## CsYCdTe3 (space group Cmcm)
PBE results
formation enthalpy: -1.1 eV atom⁻¹